Relaxed structures from a DFT study of the etch step *RuO2 + *F → RuO2F(g) (the Ru is an adatom, and takes F from the terrace) on Ru(10-10) with 9.8 F per nm² on its terrace

They can include metastable forms and reference structures, such as a clean host or a free molecule. Learned potentials proposed many of the starting structures, and made any amorphous part.

A slab (F9O2Ru65), relaxed in r2SCAN+rVV10 with the first 32 atoms held:
76
Lattice="10.788 0 0 -5.394 8.5036 0 0 0 22.5" pbc="T T F"
Ru 0 1.063 6
Ru 2.697 1.063 6
Ru 5.394 1.063 6
Ru 8.091 1.063 6
Ru -2.697 5.315 6
Ru 0 5.315 6
Ru 2.697 5.315 6
Ru 5.394 5.315 6
Ru -1.349 3.189 6.779
Ru 1.349 3.189 6.779
Ru 4.046 3.189 6.779
Ru 6.743 3.189 6.779
Ru -4.045 7.441 6.779
Ru -1.348 7.441 6.779
Ru 1.349 7.441 6.779
Ru 4.046 7.441 6.779
Ru 1.349 1.063 8.336
Ru 4.045 1.063 8.336
Ru 6.743 1.063 8.336
Ru 9.44 1.063 8.336
Ru -1.349 5.315 8.336
Ru 1.349 5.315 8.336
Ru 4.046 5.315 8.336
Ru 6.743 5.315 8.336
Ru 0 3.189 9.114
Ru 2.697 3.189 9.114
Ru 5.394 3.189 9.114
Ru 8.091 3.189 9.114
Ru -2.697 7.441 9.114
Ru 0 7.441 9.114
Ru 2.697 7.441 9.114
Ru 5.394 7.441 9.114
Ru 0 1.068 10.698
Ru 2.69 1.061 10.718
Ru 5.396 1.066 10.706
Ru 8.087 1.054 10.716
Ru -2.696 5.309 10.727
Ru -0.035 5.302 10.67
Ru 2.7 5.317 10.674
Ru 5.424 5.332 10.67
Ru 4.072 3.199 11.44
Ru -1.339 7.441 11.449
Ru -1.357 3.184 11.494
Ru 1.348 3.201 11.473
Ru 6.741 3.186 11.459
Ru -4.044 7.433 11.474
Ru 1.318 7.435 11.455
Ru 4.047 7.441 11.488
Ru 1.348 1.029 12.955
Ru 6.766 1.032 12.992
Ru 4.051 1.091 12.963
Ru 9.507 1.103 13.008
Ru -1.318 5.298 12.961
Ru 1.364 5.335 12.987
Ru 4.035 5.304 12.975
Ru 6.704 5.345 12.974
Ru 5.394 3.219 13.728
Ru 2.688 3.139 13.801
Ru 8.035 3.166 13.797
Ru -2.673 7.439 13.785
Ru -0.007 7.435 13.787
Ru 2.721 7.409 13.789
Ru 0.158 3.255 13.894
Ru 5.295 7.411 13.911
F -0.511 0.812 14.915
F -1.429 6.044 14.948
F 4.063 0.255 14.955
F 7.192 1.653 14.964
F 6.724 4.508 14.967
Ru 2.7 5.283 15.123
F 4.191 2.842 15.339
F -1.346 3.344 15.292
O 1.55 3.673 15.335
O 3.863 6.863 15.32
F -3.999 7.346 15.346
F 1.237 7.583 15.397

A slab (F9O2Ru65, net moment 0.6 μB), relaxed in r2SCAN+rVV10 with the first 32 atoms held:
76
Lattice="10.788 0 0 -5.394 8.5036 0 0 0 22.5" pbc="T T F"
Ru 0 1.063 6
Ru 2.697 1.063 6
Ru 5.394 1.063 6
Ru 8.091 1.063 6
Ru -2.697 5.315 6
Ru 0 5.315 6
Ru 2.697 5.315 6
Ru 5.394 5.315 6
Ru -1.349 3.189 6.779
Ru 1.349 3.189 6.779
Ru 4.046 3.189 6.779
Ru 6.743 3.189 6.779
Ru -4.045 7.441 6.779
Ru -1.348 7.441 6.779
Ru 1.349 7.441 6.779
Ru 4.046 7.441 6.779
Ru 1.349 1.063 8.336
Ru 4.045 1.063 8.336
Ru 6.743 1.063 8.336
Ru 9.44 1.063 8.336
Ru -1.349 5.315 8.336
Ru 1.349 5.315 8.336
Ru 4.046 5.315 8.336
Ru 6.743 5.315 8.336
Ru 0 3.189 9.114
Ru 2.697 3.189 9.114
Ru 5.394 3.189 9.114
Ru 8.091 3.189 9.114
Ru -2.697 7.441 9.114
Ru 0 7.441 9.114
Ru 2.697 7.441 9.114
Ru 5.394 7.441 9.114
Ru 0 1.069 10.699
Ru 2.691 1.061 10.716
Ru 5.396 1.067 10.705
Ru 8.087 1.054 10.715
Ru -2.696 5.308 10.725
Ru -0.035 5.303 10.67
Ru 2.7 5.317 10.675
Ru 5.423 5.332 10.669
Ru 4.072 3.198 11.44
Ru -1.34 7.441 11.448
Ru -1.358 3.184 11.494
Ru 1.348 3.201 11.472
Ru 6.741 3.186 11.458
Ru -4.044 7.433 11.474
Ru 1.317 7.436 11.455
Ru 4.047 7.441 11.489
Ru 1.347 1.03 12.954
Ru 6.765 1.032 12.991
Ru 4.05 1.09 12.963
Ru 9.507 1.101 13.009
Ru -1.319 5.299 12.96
Ru 1.365 5.334 12.984
Ru 4.036 5.303 12.974
Ru 6.704 5.345 12.974
Ru 5.395 3.217 13.728
Ru 2.687 3.14 13.798
Ru 8.036 3.166 13.796
Ru -2.673 7.44 13.785
Ru -0.007 7.435 13.783
Ru 2.721 7.408 13.787
Ru 0.156 3.253 13.89
Ru 5.295 7.411 13.911
F 10.259 0.8 14.919
F -1.425 6.042 14.947
F 4.054 0.254 14.955
F 7.186 1.656 14.964
F 6.728 4.508 14.967
Ru 2.698 5.281 15.122
F 4.19 2.844 15.339
F -1.347 3.338 15.291
O 1.548 3.673 15.332
O 3.862 6.859 15.318
F -3.998 7.348 15.346
F 1.235 7.577 15.396

A slab (F9O2Ru65), relaxed in r2SCAN+rVV10 with the first 32 atoms held:
76
Lattice="10.788 0 0 -5.394 8.5036 0 0 0 22.5" pbc="T T F"
Ru 0 1.063 6
Ru 2.697 1.063 6
Ru 5.394 1.063 6
Ru 8.091 1.063 6
Ru -2.697 5.315 6
Ru 0 5.315 6
Ru 2.697 5.315 6
Ru 5.394 5.315 6
Ru -1.349 3.189 6.779
Ru 1.349 3.189 6.779
Ru 4.046 3.189 6.779
Ru 6.743 3.189 6.779
Ru -4.045 7.441 6.779
Ru -1.348 7.441 6.779
Ru 1.349 7.441 6.779
Ru 4.046 7.441 6.779
Ru 1.349 1.063 8.336
Ru 4.045 1.063 8.336
Ru 6.743 1.063 8.336
Ru 9.44 1.063 8.336
Ru -1.349 5.315 8.336
Ru 1.349 5.315 8.336
Ru 4.046 5.315 8.336
Ru 6.743 5.315 8.336
Ru 0 3.189 9.114
Ru 2.697 3.189 9.114
Ru 5.394 3.189 9.114
Ru 8.091 3.189 9.114
Ru -2.697 7.441 9.114
Ru 0 7.441 9.114
Ru 2.697 7.441 9.114
Ru 5.394 7.441 9.114
Ru -0.009 1.061 10.711
Ru 2.694 1.055 10.712
Ru 5.39 1.053 10.709
Ru 8.085 1.066 10.714
Ru -2.691 5.325 10.724
Ru -0.027 5.308 10.676
Ru 2.703 5.309 10.669
Ru 5.425 5.325 10.662
Ru 4.065 3.198 11.433
Ru -1.343 3.188 11.459
Ru 1.348 3.191 11.464
Ru 6.745 3.187 11.451
Ru -4.043 7.438 11.491
Ru -1.347 7.439 11.518
Ru 1.333 7.438 11.463
Ru 4.05 7.437 11.492
Ru 4.021 5.296 12.935
Ru 1.281 1.06 13.01
Ru 3.995 1.089 12.989
Ru 6.694 1.077 12.984
Ru 9.415 1.08 13.002
Ru -1.317 5.312 12.986
Ru 1.374 5.312 12.973
Ru 6.73 5.301 12.989
Ru 5.403 3.226 13.723
Ru 8.124 3.178 13.72
Ru 0.091 3.224 13.841
Ru 2.742 3.209 13.775
Ru -2.834 7.425 13.827
Ru 0.07 7.414 13.816
Ru 2.613 7.441 13.764
Ru 5.393 7.376 13.858
F 0.634 1.452 14.926
F 3.508 1.574 14.943
F 6.154 1.742 14.939
F 8.815 1.657 14.946
F -1.432 4.492 14.982
F 6.436 4.573 14.985
Ru 2.768 5.326 15.114
O 3.941 6.955 15.19
O 1.603 3.791 15.298
F -1.367 7.281 15.253
F -4.066 7.394 15.444
F 1.324 7.695 15.435

A slab (F9O2Ru65, net moment 0.3 μB), relaxed in r2SCAN+rVV10 with the first 32 atoms held:
76
Lattice="10.788 0 0 -5.394 8.5036 0 0 0 22.5" pbc="T T F"
Ru 0 1.063 6
Ru 2.697 1.063 6
Ru 5.394 1.063 6
Ru 8.091 1.063 6
Ru -2.697 5.315 6
Ru 0 5.315 6
Ru 2.697 5.315 6
Ru 5.394 5.315 6
Ru -1.349 3.189 6.779
Ru 1.349 3.189 6.779
Ru 4.046 3.189 6.779
Ru 6.743 3.189 6.779
Ru -4.045 7.441 6.779
Ru -1.348 7.441 6.779
Ru 1.349 7.441 6.779
Ru 4.046 7.441 6.779
Ru 1.349 1.063 8.336
Ru 4.045 1.063 8.336
Ru 6.743 1.063 8.336
Ru 9.44 1.063 8.336
Ru -1.349 5.315 8.336
Ru 1.349 5.315 8.336
Ru 4.046 5.315 8.336
Ru 6.743 5.315 8.336
Ru 0 3.189 9.114
Ru 2.697 3.189 9.114
Ru 5.394 3.189 9.114
Ru 8.091 3.189 9.114
Ru -2.697 7.441 9.114
Ru 0 7.441 9.114
Ru 2.697 7.441 9.114
Ru 5.394 7.441 9.114
Ru -0.008 1.061 10.711
Ru 2.694 1.055 10.712
Ru 5.39 1.053 10.709
Ru 8.085 1.065 10.713
Ru -2.691 5.325 10.722
Ru -0.027 5.307 10.676
Ru 2.702 5.31 10.669
Ru 5.425 5.326 10.662
Ru 4.065 3.197 11.433
Ru -1.343 3.188 11.459
Ru 1.349 3.191 11.465
Ru 6.745 3.187 11.451
Ru -4.043 7.438 11.49
Ru -1.347 7.439 11.517
Ru 1.333 7.438 11.463
Ru 4.049 7.437 11.492
Ru 4.022 5.296 12.935
Ru 1.28 1.06 13.01
Ru 3.995 1.088 12.987
Ru 6.695 1.076 12.984
Ru 9.416 1.081 13.001
Ru -1.316 5.312 12.985
Ru 1.374 5.312 12.973
Ru 6.729 5.301 12.987
Ru 5.402 3.225 13.722
Ru 8.124 3.178 13.719
Ru 0.092 3.223 13.84
Ru 2.742 3.208 13.774
Ru -2.833 7.425 13.826
Ru 0.069 7.415 13.815
Ru 2.613 7.441 13.763
Ru 5.393 7.375 13.858
F 0.635 1.452 14.926
F 3.508 1.574 14.943
F 6.154 1.742 14.94
F 8.816 1.659 14.945
F -1.428 4.494 14.979
F 6.444 4.568 14.985
Ru 2.769 5.326 15.114
O 3.942 6.954 15.19
O 1.605 3.79 15.299
F -1.366 7.282 15.252
F -4.064 7.39 15.443
F 1.324 7.695 15.433

A slab (F9O2Ru65), relaxed in r2SCAN+rVV10 with the first 32 atoms held:
76
Lattice="10.788 0 0 -5.394 8.5036 0 0 0 22.5" pbc="T T F"
Ru 0 1.063 6
Ru 2.697 1.063 6
Ru 5.394 1.063 6
Ru 8.091 1.063 6
Ru -2.697 5.315 6
Ru 0 5.315 6
Ru 2.697 5.315 6
Ru 5.394 5.315 6
Ru -1.349 3.189 6.779
Ru 1.349 3.189 6.779
Ru 4.046 3.189 6.779
Ru 6.743 3.189 6.779
Ru -4.045 7.441 6.779
Ru -1.348 7.441 6.779
Ru 1.349 7.441 6.779
Ru 4.046 7.441 6.779
Ru 1.349 1.063 8.336
Ru 4.045 1.063 8.336
Ru 6.743 1.063 8.336
Ru 9.44 1.063 8.336
Ru -1.349 5.315 8.336
Ru 1.349 5.315 8.336
Ru 4.046 5.315 8.336
Ru 6.743 5.315 8.336
Ru 0 3.189 9.114
Ru 2.697 3.189 9.114
Ru 5.394 3.189 9.114
Ru 8.091 3.189 9.114
Ru -2.697 7.441 9.114
Ru 0 7.441 9.114
Ru 2.697 7.441 9.114
Ru 5.394 7.441 9.114
Ru -0.005 1.065 10.707
Ru 2.684 1.06 10.712
Ru 5.385 1.081 10.71
Ru 8.082 1.065 10.715
Ru -2.705 5.307 10.725
Ru -0.035 5.303 10.663
Ru 2.694 5.312 10.663
Ru 5.425 5.321 10.683
Ru -1.345 7.445 11.447
Ru 1.326 7.433 11.409
Ru -1.352 3.196 11.474
Ru 1.341 3.179 11.501
Ru 4.056 3.192 11.453
Ru 6.742 3.189 11.532
Ru -4.049 7.444 11.472
Ru 4.052 7.443 11.466
Ru 1.367 5.33 12.942
Ru 1.267 1.034 13.016
Ru 6.7 1.036 12.982
Ru 4.001 1.073 12.993
Ru 9.42 1.08 12.996
Ru -1.334 5.329 12.958
Ru 4.029 5.317 12.976
Ru 6.72 5.31 12.995
Ru 0.062 7.409 13.704
Ru 2.682 7.401 13.71
Ru -2.652 7.464 13.726
Ru 2.72 3.213 13.784
Ru 5.268 3.223 13.825
Ru 8.196 3.176 13.866
Ru -0.004 3.321 13.893
Ru 5.314 7.418 13.856
F 6.226 0.399 14.947
F 3.437 0.453 14.943
F 8.795 1.4 14.918
F 0.712 0.542 14.969
F 6.648 6.11 14.972
F -1.276 6.311 14.994
Ru 2.643 5.378 15.114
O 1.459 3.755 15.222
F 6.704 3.316 15.27
O 3.766 6.992 15.305
F 4.054 2.94 15.446
F -1.315 3.758 15.408

A slab (F9O2Ru65, net moment 0.6 μB), relaxed in r2SCAN+rVV10 with the first 32 atoms held:
76
Lattice="10.788 0 0 -5.394 8.5036 0 0 0 22.5" pbc="T T F"
Ru 0 1.063 6
Ru 2.697 1.063 6
Ru 5.394 1.063 6
Ru 8.091 1.063 6
Ru -2.697 5.315 6
Ru 0 5.315 6
Ru 2.697 5.315 6
Ru 5.394 5.315 6
Ru -1.349 3.189 6.779
Ru 1.349 3.189 6.779
Ru 4.046 3.189 6.779
Ru 6.743 3.189 6.779
Ru -4.045 7.441 6.779
Ru -1.348 7.441 6.779
Ru 1.349 7.441 6.779
Ru 4.046 7.441 6.779
Ru 1.349 1.063 8.336
Ru 4.045 1.063 8.336
Ru 6.743 1.063 8.336
Ru 9.44 1.063 8.336
Ru -1.349 5.315 8.336
Ru 1.349 5.315 8.336
Ru 4.046 5.315 8.336
Ru 6.743 5.315 8.336
Ru 0 3.189 9.114
Ru 2.697 3.189 9.114
Ru 5.394 3.189 9.114
Ru 8.091 3.189 9.114
Ru -2.697 7.441 9.114
Ru 0 7.441 9.114
Ru 2.697 7.441 9.114
Ru 5.394 7.441 9.114
Ru -0.005 1.065 10.707
Ru 2.684 1.06 10.712
Ru 5.385 1.081 10.709
Ru 8.082 1.066 10.715
Ru -2.705 5.306 10.724
Ru -0.035 5.302 10.663
Ru 2.695 5.311 10.663
Ru 5.424 5.321 10.681
Ru -1.346 7.445 11.446
Ru 1.326 7.433 11.409
Ru -1.352 3.196 11.474
Ru 1.341 3.179 11.501
Ru 4.056 3.191 11.453
Ru 6.742 3.189 11.532
Ru -4.049 7.443 11.471
Ru 4.052 7.444 11.466
Ru 1.366 5.329 12.941
Ru 1.267 1.034 13.015
Ru 6.7 1.036 12.982
Ru 4.001 1.073 12.992
Ru 9.419 1.08 12.995
Ru -1.334 5.329 12.958
Ru 4.03 5.317 12.975
Ru 6.72 5.31 12.995
Ru 0.061 7.41 13.702
Ru 2.683 7.399 13.708
Ru -2.651 7.462 13.726
Ru 2.72 3.212 13.781
Ru 5.267 3.222 13.825
Ru 8.195 3.177 13.865
Ru -0.007 3.32 13.891
Ru 5.312 7.418 13.856
F 6.223 0.398 14.947
F 3.436 0.452 14.943
F 8.793 1.399 14.917
F 0.713 0.541 14.97
F 6.649 6.112 14.972
F -1.277 6.31 14.994
Ru 2.643 5.376 15.113
O 1.458 3.754 15.219
F 6.704 3.316 15.27
O 3.765 6.99 15.305
F 4.053 2.943 15.447
F -1.315 3.758 15.408

A slab (F8Ru64, net moment 0.4 μB), relaxed in r2SCAN+rVV10 with the first 32 atoms held:
72
Lattice="10.788 0 0 -5.394 8.5036 0 0 0 22.5" pbc="T T F"
Ru 0 1.063 6
Ru 2.697 1.063 6
Ru 5.394 1.063 6
Ru 8.091 1.063 6
Ru -2.697 5.315 6
Ru 0 5.315 6
Ru 2.697 5.315 6
Ru 5.394 5.315 6
Ru -1.349 3.189 6.779
Ru 1.349 3.189 6.779
Ru 4.046 3.189 6.779
Ru 6.743 3.189 6.779
Ru -4.045 7.441 6.779
Ru -1.348 7.441 6.779
Ru 1.349 7.441 6.779
Ru 4.046 7.441 6.779
Ru 1.349 1.063 8.336
Ru 4.045 1.063 8.336
Ru 6.743 1.063 8.336
Ru 9.44 1.063 8.336
Ru -1.349 5.315 8.336
Ru 1.349 5.315 8.336
Ru 4.046 5.315 8.336
Ru 6.743 5.315 8.336
Ru 0 3.189 9.114
Ru 2.697 3.189 9.114
Ru 5.394 3.189 9.114
Ru 8.091 3.189 9.114
Ru -2.697 7.441 9.114
Ru 0 7.441 9.114
Ru 2.697 7.441 9.114
Ru 5.394 7.441 9.114
Ru -0.012 1.063 10.7
Ru 2.69 1.058 10.705
Ru 5.388 1.071 10.717
Ru 8.083 1.071 10.71
Ru -2.699 5.305 10.715
Ru -0.013 5.315 10.688
Ru 2.703 5.313 10.674
Ru 5.403 5.315 10.706
Ru 1.35 7.429 11.437
Ru -1.346 3.194 11.478
Ru 1.351 3.175 11.461
Ru 4.044 3.188 11.473
Ru 6.738 3.192 11.517
Ru -4.045 7.448 11.464
Ru -1.351 7.447 11.465
Ru 4.044 7.445 11.481
Ru 6.696 1.041 12.983
Ru 9.403 1.046 12.979
Ru 1.29 1.077 12.996
Ru 4.027 1.085 13.006
Ru -1.37 5.327 12.965
Ru 1.378 5.286 12.975
Ru 4.036 5.325 12.987
Ru 6.751 5.33 13.013
Ru 2.682 3.207 13.706
Ru 0.026 3.277 13.741
Ru 0.068 7.354 13.695
Ru 2.667 7.373 13.701
Ru -2.675 7.487 13.744
Ru 5.345 3.228 13.756
Ru 5.381 7.434 13.752
Ru 8.091 3.153 13.871
F 8.841 1.38 14.904
F 6.602 0.054 15.003
F 0.706 0.473 14.963
F 3.488 0.561 14.953
F 6.527 6.143 15
F -1.31 6.372 15.025
F -1.154 3.745 15.317
F 6.583 3.219 15.376

A slab (F8Ru64, net moment 2.5 μB), relaxed in r2SCAN+rVV10 with the first 32 atoms held:
72
Lattice="10.788 0 0 -5.394 8.5036 0 0 0 22.5" pbc="T T F"
Ru 0 1.063 6
Ru 2.697 1.063 6
Ru 5.394 1.063 6
Ru 8.091 1.063 6
Ru -2.697 5.315 6
Ru 0 5.315 6
Ru 2.697 5.315 6
Ru 5.394 5.315 6
Ru -1.349 3.189 6.779
Ru 1.349 3.189 6.779
Ru 4.046 3.189 6.779
Ru 6.743 3.189 6.779
Ru -4.045 7.441 6.779
Ru -1.348 7.441 6.779
Ru 1.349 7.441 6.779
Ru 4.046 7.441 6.779
Ru 1.349 1.063 8.336
Ru 4.045 1.063 8.336
Ru 6.743 1.063 8.336
Ru 9.44 1.063 8.336
Ru -1.349 5.315 8.336
Ru 1.349 5.315 8.336
Ru 4.046 5.315 8.336
Ru 6.743 5.315 8.336
Ru 0 3.189 9.114
Ru 2.697 3.189 9.114
Ru 5.394 3.189 9.114
Ru 8.091 3.189 9.114
Ru -2.697 7.441 9.114
Ru 0 7.441 9.114
Ru 2.697 7.441 9.114
Ru 5.394 7.441 9.114
Ru 0.001 1.058 10.684
Ru 2.7 1.063 10.707
Ru 5.392 1.062 10.708
Ru 8.091 1.059 10.682
Ru -2.699 5.312 10.697
Ru 0.003 5.313 10.698
Ru 2.703 5.308 10.721
Ru 5.388 5.308 10.722
Ru 1.351 3.189 11.438
Ru 6.741 3.189 11.439
Ru -1.349 7.454 11.443
Ru 4.045 7.459 11.447
Ru -1.347 3.197 11.487
Ru 4.046 3.187 11.518
Ru -4.044 7.436 11.495
Ru 1.348 7.436 11.495
Ru 1.327 1.076 12.965
Ru 4.046 1.067 12.992
Ru 6.765 1.075 12.967
Ru 9.44 1.071 12.972
Ru 1.325 5.288 12.988
Ru 6.766 5.289 12.989
Ru -1.348 5.376 12.953
Ru 4.046 5.37 12.972
Ru 0.025 3.144 13.775
Ru 2.617 3.122 13.784
Ru 5.476 3.121 13.785
Ru 8.068 3.146 13.773
Ru -2.681 7.393 13.776
Ru -0.02 7.393 13.776
Ru 2.709 7.492 13.771
Ru 5.381 7.492 13.77
F 4.05 0.155 14.99
F 1.387 4.424 15.005
F 6.702 4.424 15.006
F 4.05 6.133 14.96
F -1.346 2.998 15.33
F 4.047 3.015 15.28
F -4.045 7.48 15.343
F 1.343 7.471 15.342

A slab (F8Ru64, net moment 2.9 μB), relaxed in r2SCAN+rVV10 with the first 32 atoms held:
72
Lattice="10.788 0 0 -5.394 8.5036 0 0 0 22.5" pbc="T T F"
Ru 0 1.063 6
Ru 2.697 1.063 6
Ru 5.394 1.063 6
Ru 8.091 1.063 6
Ru -2.697 5.315 6
Ru 0 5.315 6
Ru 2.697 5.315 6
Ru 5.394 5.315 6
Ru -1.349 3.189 6.779
Ru 1.349 3.189 6.779
Ru 4.046 3.189 6.779
Ru 6.743 3.189 6.779
Ru -4.045 7.441 6.779
Ru -1.348 7.441 6.779
Ru 1.349 7.441 6.779
Ru 4.046 7.441 6.779
Ru 1.349 1.063 8.336
Ru 4.045 1.063 8.336
Ru 6.743 1.063 8.336
Ru 9.44 1.063 8.336
Ru -1.349 5.315 8.336
Ru 1.349 5.315 8.336
Ru 4.046 5.315 8.336
Ru 6.743 5.315 8.336
Ru 0 3.189 9.114
Ru 2.697 3.189 9.114
Ru 5.394 3.189 9.114
Ru 8.091 3.189 9.114
Ru -2.697 7.441 9.114
Ru 0 7.441 9.114
Ru 2.697 7.441 9.114
Ru 5.394 7.441 9.114
Ru 0.005 1.062 10.721
Ru 2.689 1.058 10.694
Ru 5.397 1.06 10.696
Ru 8.091 1.057 10.711
Ru -2.706 5.319 10.686
Ru 0.007 5.318 10.699
Ru 2.691 5.319 10.705
Ru 5.394 5.323 10.698
Ru -1.353 3.196 11.455
Ru 1.341 3.183 11.474
Ru 4.039 3.188 11.466
Ru 6.743 3.187 11.476
Ru -1.347 7.44 11.467
Ru 1.354 7.417 11.496
Ru 4.047 7.449 11.49
Ru -4.048 7.451 11.489
Ru 6.749 5.332 12.95
Ru 1.377 1.034 12.998
Ru 6.737 1.031 12.955
Ru 4.101 1.092 12.959
Ru 9.436 1.11 12.998
Ru -1.38 5.313 12.972
Ru 1.368 5.316 12.984
Ru 4.066 5.278 12.98
Ru 2.708 3.168 13.749
Ru 5.418 3.196 13.73
Ru -0.027 3.268 13.712
Ru 8.024 3.206 13.77
Ru -2.567 7.407 13.82
Ru -0.093 7.428 13.801
Ru 2.813 7.439 13.807
Ru 5.299 7.428 13.808
F 1.959 1.645 14.957
F -1.244 2.051 15.006
F 1.385 4.406 15.002
F -4.03 7.336 15.242
F 1.354 7.39 15.244
F 6.674 3.293 15.377
F -1.335 7.513 15.445
F 4.058 7.555 15.433

A slab (F9O2Ru65, net moment 0.3 μB), relaxed in r2SCAN+rVV10 with the first 32 atoms held:
76
Lattice="10.788 0 0 -5.394 8.5036 0 0 0 22.5" pbc="T T F"
Ru 0 1.063 6
Ru 2.697 1.063 6
Ru 5.394 1.063 6
Ru 8.091 1.063 6
Ru -2.697 5.315 6
Ru 0 5.315 6
Ru 2.697 5.315 6
Ru 5.394 5.315 6
Ru -1.349 3.189 6.779
Ru 1.349 3.189 6.779
Ru 4.046 3.189 6.779
Ru 6.743 3.189 6.779
Ru -4.045 7.441 6.779
Ru -1.348 7.441 6.779
Ru 1.349 7.441 6.779
Ru 4.046 7.441 6.779
Ru 1.349 1.063 8.336
Ru 4.045 1.063 8.336
Ru 6.743 1.063 8.336
Ru 9.44 1.063 8.336
Ru -1.349 5.315 8.336
Ru 1.349 5.315 8.336
Ru 4.046 5.315 8.336
Ru 6.743 5.315 8.336
Ru 0 3.189 9.114
Ru 2.697 3.189 9.114
Ru 5.394 3.189 9.114
Ru 8.091 3.189 9.114
Ru -2.697 7.441 9.114
Ru 0 7.441 9.114
Ru 2.697 7.441 9.114
Ru 5.394 7.441 9.114
Ru 0 1.063 10.714
Ru 2.694 1.057 10.71
Ru 5.394 1.063 10.713
Ru 8.094 1.069 10.71
Ru -2.697 5.315 10.726
Ru -0.035 5.32 10.667
Ru 2.697 5.315 10.665
Ru 5.429 5.309 10.667
Ru 1.334 3.204 11.415
Ru 6.741 3.191 11.444
Ru -1.347 7.438 11.444
Ru 4.059 7.426 11.415
Ru -1.348 3.185 11.508
Ru 4.057 3.183 11.476
Ru -4.046 7.445 11.508
Ru 1.338 7.446 11.476
Ru 4.075 1.038 13.007
Ru 9.434 1.043 12.975
Ru 1.354 1.083 12.975
Ru 6.713 1.088 13.007
Ru -1.329 5.288 12.981
Ru 1.37 5.316 12.973
Ru 4.024 5.314 12.973
Ru 6.723 5.341 12.981
Ru 0.085 3.22 13.786
Ru 8.034 3.165 13.813
Ru 2.659 3.254 13.753
Ru 2.736 7.376 13.754
Ru 5.31 7.41 13.785
Ru -2.641 7.466 13.814
Ru 5.346 3.237 13.852
Ru 0.047 7.392 13.852
F 9.589 0.328 14.956
F 3.789 0.422 14.996
F 6.996 1.705 14.996
F 1.195 1.795 14.956
F 6.814 4.558 14.978
F -1.414 6.072 14.978
O 3.903 3.624 15.225
Ru 2.697 5.315 15.177
O 1.491 7.007 15.225
F -1.305 3.315 15.294
F -4.089 7.313 15.295
F 2.688 5.31 17.041

A slab (F9O2Ru65, net moment 0.2 μB), relaxed in r2SCAN+rVV10 with the first 32 atoms held:
76
Lattice="10.788 0 0 -5.394 8.5036 0 0 0 22.5" pbc="T T F"
Ru 0 1.063 6
Ru 2.697 1.063 6
Ru 5.394 1.063 6
Ru 8.091 1.063 6
Ru -2.697 5.315 6
Ru 0 5.315 6
Ru 2.697 5.315 6
Ru 5.394 5.315 6
Ru -1.349 3.189 6.779
Ru 1.349 3.189 6.779
Ru 4.046 3.189 6.779
Ru 6.743 3.189 6.779
Ru -4.045 7.441 6.779
Ru -1.348 7.441 6.779
Ru 1.349 7.441 6.779
Ru 4.046 7.441 6.779
Ru 1.349 1.063 8.336
Ru 4.045 1.063 8.336
Ru 6.743 1.063 8.336
Ru 9.44 1.063 8.336
Ru -1.349 5.315 8.336
Ru 1.349 5.315 8.336
Ru 4.046 5.315 8.336
Ru 6.743 5.315 8.336
Ru 0 3.189 9.114
Ru 2.697 3.189 9.114
Ru 5.394 3.189 9.114
Ru 8.091 3.189 9.114
Ru -2.697 7.441 9.114
Ru 0 7.441 9.114
Ru 2.697 7.441 9.114
Ru 5.394 7.441 9.114
Ru -0.003 1.065 10.71
Ru 2.699 1.052 10.721
Ru 5.389 1.057 10.715
Ru 8.087 1.07 10.71
Ru -2.692 5.32 10.724
Ru -0.031 5.302 10.669
Ru 2.697 5.31 10.667
Ru 5.427 5.323 10.654
Ru 4.057 3.207 11.415
Ru 1.331 7.421 11.416
Ru -1.345 3.189 11.457
Ru 1.35 3.193 11.475
Ru 6.738 3.176 11.487
Ru -1.347 7.434 11.518
Ru 4.052 7.449 11.469
Ru -4.041 7.451 11.476
Ru 6.716 5.296 12.949
Ru 1.312 1.048 13.03
Ru 6.724 1.047 12.969
Ru 4.01 1.093 12.98
Ru 9.424 1.1 12.995
Ru -1.343 5.302 12.996
Ru 1.373 5.326 12.971
Ru 4.043 5.326 12.96
Ru 2.652 7.393 13.735
Ru 5.331 3.233 13.775
Ru 8.083 3.17 13.808
Ru 2.746 3.284 13.769
Ru -2.81 7.399 13.838
Ru 0.082 7.402 13.781
Ru 0.082 3.209 13.853
Ru 5.418 7.353 13.888
F 6.503 0.334 14.948
F 0.679 1.379 14.934
F 8.857 1.617 14.951
F 4.172 1.826 14.958
F -1.378 4.49 14.987
O 1.546 3.74 15.25
Ru 2.705 5.369 15.169
O 3.904 7.062 15.195
F 6.665 3.474 15.321
F -1.317 7.315 15.264
F -4.042 7.264 15.46
F 2.609 5.507 17.025
